Calculated properties

beta-Ga2O3 (C2/m), Si on Ga's site next to Ti on Ga's site, charge +1, spin 1/2, on the Ga site with 4 O at a mean 1.84 Å and the Ga site with 6 O at a mean 2.00 Å, about Cs symmetry, nucleus: Ga with 4 O at 1.83 to 1.87 Å, 3.46 Å from the atom with the most spin, mean of 2 alike by r2SCAN on HSE06 geometries → ⁶⁹Ga nuclear quadrupole coupling eQV_zz/h 13.9 MHz, spin density integrated over the atom's Voronoi cell 0.000 electrons
wurtzite GaN (P63mc, No. 186), pair made of substitutional indium on the gallium site and substitutional manganese on the gallium site, charge +1, spin 3/2, about C1 symmetry, nucleus: Ga with 4 N at 1.93 to 1.99 Å, 3.21 Å from the atom with the most spin by HSE06 → ⁶⁹Ga nuclear quadrupole coupling eQV_zz/h 13.3 MHz, asymmetry of the EFG tensor 0.52, spin density integrated over the atom's Voronoi cell 0.011 electrons, atomic s spin population ρ_s (PAW sphere) 0.004 electrons, p-orbital spin population in the atom's PAW sphere 0.009 electrons